Simulation summary

rev-vdW-DF2 predicts that the surface reaction HfF₂(a) → HfF(a) + F(a) on the Si termination of HfSi(210) (unit cell axes b < c < a) (remark: the barrier may be too low, as DFT didn't follow the whole path) has a Hf-F distance in the transition state (breaking bond) of 4.15 Å, a magnitude of the transition state's imaginary frequency (rigid slab) of 90 cm-1, a net Bader charge on the adsorbate in the transition state of -0.28 e and a zero-point correction to the forward barrier of -0.02 eV.